At the r²SCAN level, a (0 1 0)-oriented VWSi₄ surface (#65) (15.6 Å film) shows a work function of 4.44 eV. When the (001) surface of Fe (Im-3m) is measured, the work function is 4.68 eV (bcc, single crystal, (001) face). According to PBE, the (001) surface of bcc Fe (Im-3m) (4.2 Å film) has a work function of 3.77 eV. At the PBEsol level, a sheet of YCI shows a work function of 4.50 eV. At the PBE level, a (0 1 0)-oriented HfTiGe₂ surface (#38) (7.7 Å film) shows a work function of 3.86 eV.